First-principles data

Calculations on the reaction O-Hf(OiPr)3* + H2O → O-Hf(OH)(OiPr)2* + iPrOH (co-reactant's ligand exchange; following O-H* + Hf(OiPr)4 → O-Hf(OiPr)3* + iPrOH; the grafted Hf is bonded to one O and one OH of the surface) on hydroxylated (101) surface of α-cristobalite SiO2, 4.9 OH nm⁻², all single silanols (A = 1.63 nm² per surface cell) with HSE06-D3(BJ)//r2SCAN+rVV10 (remark: not checked against measurements; the reference surface relaxed to a lower form) yield a reactant adsorption energy (negative if bound) of -0.76 eV, a reaction energy ΔE, separated reactants → separated products of 0.18 eV, an energy of the adsorbed products relative to the separated reactants, before desorption of -0.60 eV and an energy required to desorb the gaseous product of 0.77 eV.

Calculations on an O atom (bonded to 4 In at 2.14 to 2.28 Å) in amorphous In2O3 (defect-free, quenched sample 1) with r²SCAN (remark: such values missed their lab check; a learned potential made the glass) yield a ¹⁷O C_Q of -1.59 MHz and an electric field gradient asymmetry parameter of 0.49.

Calculations on the reaction HfCl4 → HfCl3* + Cl* at a full inhibitor layer of (dimethylamino)trimethylsilane (bound by SiMe3(NMe2) → SiC5H14N* + ½ H2; 2.0 per nm²), less one molecule per cell, on bare Cu(100) (1.01 nm² cell, gas at 10 Pa) with transition-state theory on optB88-vdW//r2SCAN+rVV10 (remark: not checked against measurements; with estimated vibrations) yield an Arrhenius activation energy Ea with the adsorbed state as initial state, T = 250 °C of 0.33 eV, a common logarithm of the forward reaction rate coefficient (per second, from the adsorbed state) at 250 °C of 9.9, a log10 of the reverse rate constant in s⁻¹ at 250 °C of 12.1 and a log10(r_fwd / s⁻¹) per site at 250 °C, reverse reaction neglected of 4.1.

Calculations on Ge-doped rutile TiO2 (1 Ge replacing Ti in 8 formula units) ((110) epilayer, in-plane biaxial strain -2%, space group C2/m, rutile prototype axes a ≤ b, monodomain, strain clamped, T = 0 K) with DFT-LDA (remark: the same calculation in r2SCAN+rVV10 missed its lab check; for one orientation of the dopants; undoped rutile TiO2 comes out much too soft) yield a through-thickness large-signal dielectric constant κ for a ±1 MV/cm field swing of 72.7, a P_ind normal to the film (E = 1 MV/cm) of 6.35 μC/cm² and an energy-storage density W at 1 MV/cm normal to the film of 3.20 J/cm³.

With optB88-vdW//rev-vdW-DF2, we obtain for the reaction Ir(EtCp)(cod)* → Ir(cod)* + (EtCp)* on Si-terminated IrSi(011) (axes b < a < c) (cod: 1,5-cyclooctadiene) (remark: the same calculation in rev-vdW-DF2 missed its lab check; the barrier may be far too high, as the path may not begin at the reactant's lowest pose; DFT didn't follow the whole path) a reaction barrier measured from the adsorbed reactant of 1.07 eV and a transition-state energy referenced to the vapour-phase reactant of -0.43 eV.

With DFT-LDA, we obtain for a 5-layer stack of BN in Ab Bc Ca Ab Bc stacking (stacking order: bottom → top, anions: uppercase) (remark: not checked against measurements) a fixed lattice constant (a = a_monolayer) of 2.489 angstrom, an electrostatic potential step Δφ across the slab (vacuum above minus below) of 594.2 mV and an out-of-plane dipole moment per unit area P_2D (positive upward) of 5.261 pC/m.

With r2SCAN molecular dynamics, we obtain for the recoil ejection of Si from the surface of bare Si(100)-p(2×2) surface with asymmetric dimers (kick along the outward normal to the Si atom, which has 3 Si-Si bonds to the surface and is outermost, 1.18 nm² cell at 0 K) (remark: not checked against measurements) an estimated outward kinetic energy Ek retained by the silicon atom after ejection by a recoil of 8.431 eV of 0.73 eV and an estimated outward kinetic energy Ek retained by the silicon atom after ejection by a recoil of 9.17 eV of 1.73 eV.

With HSE06 on r2SCAN+rVV10 geometries, we obtain for vacancy-compensated Mg-doped Pca2₁ HfO2, Mg on 3.12% of cation sites and vacancies on 1.56% of O sites (ε = -3% (biaxial), (001) film, Hf31MgO63 SQS supercell, uniform P reversal along the tetragonal-mediated path) a theoretical band-gap energy (at the transition state) of 5.8 eV.

With HSE06 on r2SCAN geometries, we obtain for a Zn atom (bonded to 5 O; 3.70 Å from the defect) at interstitial H (charge -1; as H on metal; nearest metals Zn at 1.7 Å, In at 1.9 Å, Zn at 2.5 Å, In at 2.9 Å and Zn at 3.2 Å) in amorphous 1:1:4 indium-gallium-zinc oxide (remark: such values missed their lab check; a learned potential made the glass; usually not the lowest form at this charge) a zinc-67 quadrupolar coupling C_Q of -23.2 MHz.

Calculations on Zr5RuSb3 in P63/mcm (structure optimized with r2SCAN) with PBEsol + Boltzmann transport with a constant mean free path (remark: the same calculation in r2SCAN missed its lab check; the mean Hall coefficient's sign depends on the scattering that is assumed) yield a low-field Hall coefficient R0 for H ∥ a at T = 295 K of 1.93 ×10⁻¹⁰ m³/C, a 295 K low-field ordinary Hall coefficient (B along c, electrons negative, holes positive) of -2.28 ×10⁻¹⁰ m³/C and an ordinary Hall effect (OHE) coefficient averaged over orientations at 295 K (weak field, negative for electrons) of 0.527 ×10⁻¹⁰ m³/C.

Calculations on P randomly substituted for Si in WSi2 in I4/mmm (3.2 defects per 100 lattice sites, i.e. 5% of the Si sublattice, static lattice, directionally averaged) with LDA + Kubo-Greenwood on PBEsol geometries (remark: not checked against measurements; over 15% unsure, as the sampled cells differ; the extrapolation to zero broadening is over 20% unsure; the host has few or slow carriers, so it may be off severalfold) yield an electrical resistivity in the T → 0 limit of 12.2 micro-ohm cm and a residual resistivity per unit defect concentration of 3.8 μΩ cm per % of sites.

With r²SCAN, we obtain for Cl migration by the interstitial mechanism in NiSi in Pnma (at rest Cl takes a site of Si and pushes that atom out) (remark: not checked against measurements; the small cell strains the interstitial, raising its energy; the small cell strains the saddle, raising its energy; an unconverged hop may be higher; a lower path may have been missed; reaching this path from the most stable site may cost more) a classical energy barrier to three-dimensional migration (no ZPE) of 1.66 eV and a 3D migration energy barrier Em with zero-point correction of 1.67 eV.

Calculations on the reaction CHOH* → CH* + OH* on Al-terminated RuAl(100) with harmonic transition-state theory on RPBE//rev-vdW-DF2 yield a log10(kf/s⁻¹) at 200 °C of 12.9, a log10(kf/s⁻¹) at 300 °C of 13.0, a log10(kf/s⁻¹) at 400 °C of 13.0 and a log10 of the site-normalized backward rate constant in s⁻¹ at unit coverages, 300 °C of -1.5.

With rev-vdW-DF2 on r2SCAN+rVV10 geometries, we obtain for one W atom on free-standing monolayer 1H-WSe2 with a vacancy of one W and all its six Se neighbours (remark: the same calculation in r2SCAN+rVV10 missed its lab check; the empty opening is metastable) a binding energy at the global-minimum site with respect to the free atom, positive if bound of 9.10 eV, an ETS − E_free atom for penetration through the sheet of -8.25 eV, an energy at the global minimum site vs. adatom on the pristine sheet of -7.78 eV and a transition-state energy of through-layer migration, adatom on the pristine layer as reference of -6.93 eV.

Calculations on the net reaction Ir(CH2CHCH2)3(g) + 9NH3(g) = Ir(s) + 9HCN(g) + (33/2)H2(g) with ωB97M(2) with measured sublimation enthalpies (remark: the same calculation in ωB97M-V missed its lab check) yield a 298 K reaction enthalpy of 15.23 eV.

Calculations on gaseous NbOCl3 (name: trichlorooxoniobium) with ωB97X-D3(BJ) yield a vibrational zero-point energy of 0.201 eV, a lowest harmonic frequency of 107 cm-1 and a highest harmonic frequency ω_max of 1090 cm-1.